LaNiPt4 (Cmmm) by r2SCAN (remark: doubtful: it includes the strain energy of another functional's geometry) => excess enthalpy over a mechanical mixture of P6/mmm LaNi5 and P6/mmm LaPt5 -47.95 meV per atom